a Si dangling bond (backed by three O) near the interface of SiO2 on Si0.75Ge0.25(110) strained to Si (4.3 Å into the amorphous SiO2 from interface 2) was studied in HISS (remark: one site in one model; one charge is only metastable; the same calculation in HSE06 missed its lab check), where its (0/-1) charge transition level above the VBM of Si0.75Ge0.25 equals 2.10 eV.
Within HISS, a Ge vacancy near the interface of coherently strained Si0.75Ge0.25 on a Si(001) substrate (distance from interface 1 into Si0.75Ge0.25 = 2.1 Å, 4 bonds to Si) (remark: one site in one model; one charge is only metastable; a nearby site is lower; a lower state of another sort isn't counted; the same calculation in HSE06 missed its lab check) is found to have a (+2/+1) charge transition level above the VBM of Si0.75Ge0.25 of -0.11 eV.
Within DFT-r2SCAN, a Si dangling bond (backed by one Ge, one O and one Si) with added O near the interface of HfO2/SiO2 on Si0.75Ge0.25(001) strained to Si (distance into Si0.75Ge0.25 from interface 1: 0.6 Å (upper (001) face of Si0.75Ge0.25, SiO2 overlayer)) (remark: one site in one model; a lower structure may be missing; the passivant also bonds to other atoms; the defect moves or rebonds away from this site; the same calculation in HSE06 missed its lab check) is found to have a (+1/-1) charge transition level above the VBM of Si0.75Ge0.25 of 0.09 eV.